First-principles data

m-HfO₂, nearest-neighbor Zr(Hf)–Oᵢ pair, charge -1, spin 1/2, about C1 symmetry, nucleus: O with 2 O at 2.03 to 2.31 Å, 2 Hf at 2.10 to 2.18 Å and 1 Zr at 2.35 Å, part of the defect and with the most spin | PBEsol on HSE06 geometries (remark: this charge is never the stable one) | a_iso(¹⁷O): -36.0 MHz | uniaxial hyperfine constant b of the oxygen-17 nucleus (A∥ = a + 2b): -83.5 MHz | ¹⁷O quadrupole coupling constant: -7.11 MHz | atomic spin population (Voronoi partitioning): 0.526 electrons
monolayer of HfOBr₂ isostructural with NbOI₂, structure relaxed starting from a polar configuration | PBEsol with spin-orbit coupling (remark: not checked against measurements; it has no polar well) | E_VBM(Γ) − E_vac (top side): -6.581 eV | CBM energy at the Γ point referenced to the top-surface vacuum level: -4.507 eV